Computed values

We ran PET-OMAD-S (machine-learned potential) on monoclinic Ga6Ag5Mg [C2/m] and found that its lowest zone-center optical phonon frequency (negative if imaginary) is 47.38 cm⁻¹. When tetragonal Al6Ag [I4/mmm] is calculated with MACE-MPA-0 (machine-learned potential), the lowest zone-center optical phonon frequency (negative if imaginary) is 47.84 cm⁻¹. We ran PBEsol on hexagonal WTaCN [P-6m2] and found that its lowest zone-center optical phonon frequency (negative if imaginary) is 105.9 cm⁻¹. We ran PET-MAD-S 1.6 (machine-learned potential) on orthorhombic GaZn2CuSr [Imm2] and found that its lowest zone-center optical phonon frequency (negative if imaginary) is 77.03 cm⁻¹.